tetragonal FeCo₅ [No. 123], (101) face, 14.3 Å slab
functional: HSE12
remark: doubtful: the run may have ended in a false, metastable or unconverged electronic or spin state
density of electronic states g(E) within roughly 0.2 eV on either side of the Fermi level: 0.191 states/eV per atom
spin polarization around the Fermi energy: 4.67 %

monoclinic UCuO₄ [No. 14], (010) face, 9.9 Å slab
functional: OFR2
density of electronic states g(E) within roughly 0.2 eV on either side of the Fermi level: 0.612 states/eV per atom

tetragonal Mg₂ScZn [No. 139], (100) face, 6.8 Å slab
functional: SOGGA
density of electronic states g(E) within roughly 0.2 eV on either side of the Fermi level: 0.901 states/eV per atom

LaY4P5 [Immm]
functional: DFT-HSE06
density of electronic states g(E) within roughly 0.2 eV on either side of the Fermi level: 0.040 states/eV per atom

monoclinic Ru₅Rh [No. 12], (100) face, 12.3 Å slab
functional: DFT-HSE06
density of electronic states g(E) within roughly 0.2 eV on either side of the Fermi level: 0.785 states/eV per atom

tetragonal RuIrO₄ [No. 109], (110) face, 8.9 Å slab
functional: DFT (LDA)
density of electronic states g(E) within roughly 0.2 eV on either side of the Fermi level: 0.765 states/eV per atom

rhombohedral La₂PTe [No. 160]
functional: BEEF-vdW
density of electronic states g(E) within roughly 0.2 eV on either side of the Fermi level: 0.691 states/eV per atom
avg. Fermi velocity vF: 2.778 10⁵ m/s

NbRhPtCu [I-4m2], (100) surface, 3.9 Å film
functional: DFT-PBEsol
density of electronic states g(E) within roughly 0.2 eV on either side of the Fermi level: 0.625 states/eV per atom

orthorhombic La₂AgCu [No. 26], (110) face, 7.3 Å slab
functional: BEEF-vdW
density of electronic states g(E) within roughly 0.2 eV on either side of the Fermi level: 1.222 states/eV per atom

hexagonal PtAs [No. 194], (101̄0) face, 6.7 Å slab
functional: DFT-HSE06
density of electronic states g(E) within roughly 0.2 eV on either side of the Fermi level: 0.538 states/eV per atom

ScHfCu [P4/nmm], (100) surface, 6.3 Å film
functional: WC
density of electronic states g(E) within roughly 0.2 eV on either side of the Fermi level: 1.360 states/eV per atom

TiIn, (001)-oriented slab, t_film ≈ 10 Å, surface ∥ parent {10-10}_hex, Au replacing the outermost In
functional: DFT-PBEsol
density of electronic states g(E) within roughly 0.2 eV on either side of the Fermi level: 1.144 states/eV per atom
spin polarization around the Fermi energy: 13.77 %
largest local spin magnetic moment μ_spin: 1.049 Bohr magnetons

tetragonal WPd₃ [No. 139], (100) face, 5.8 Å slab
functional: DFT-HSE06
density of electronic states g(E) within roughly 0.2 eV on either side of the Fermi level: 0.444 states/eV per atom

rhombohedral UPt [No. 166]
functional: DFT-HSE06
density of electronic states g(E) within roughly 0.2 eV on either side of the Fermi level: 0.892 states/eV per atom
spin polarization around the Fermi energy: -7.83 %
largest local spin magnetic moment μ_spin: 1.213 Bohr magnetons

trigonal Ge₃Si₂C [No. 156], (112̄0) face, 9.2 Å slab
functional: DFT-PBEsol
density of electronic states g(E) within roughly 0.2 eV on either side of the Fermi level: 0.186 states/eV per atom

orthorhombic VNi₃ [No. 59], (100) face, 4.0 Å slab
functional: DFT (LDA)
density of electronic states g(E) within roughly 0.2 eV on either side of the Fermi level: 1.208 states/eV per atom